Calculated properties

| Compound | Space group | Method | Result |
|---|---|---|---|
| NH4Eu(SO4)2 | P2_1/c | r²SCAN+rVV10 | average Bader volume of N 14.4 Å3; average Bader volume of H 2.5 Å3; average Bader volume of Eu 14.5 Å3; average Bader volume of S 3.5 Å3; average Bader volume of O 14.8 Å3 |
| K2LiAlP2 | Ibam | r2SCAN meta-GGA | average Bader volume of K 22.4 Å3; average Bader volume of Li 3.8 Å3; average Bader volume of Al 6.4 Å3; average Bader volume of P 41.5 Å3 |